Computed values

half-Heusler ScNiSb(110) surface, 14.9-Å-thick slab
functional: r2SCAN
remark: doubtful: it includes the strain energy of another functional's geometry
γ<sub>surf</sub>: 1.5 J m⁻²

TaMoS<sub>3</sub>Se [P3m1, trigonal], V<sub>Mo</sub><sup>0</sup> center, supercell of 24 atoms
functional: r²SCAN+D3(BJ)
remark: doubtful
average DOS within approximately ±0.4 eV of the Fermi level: 0.653 states/eV per atom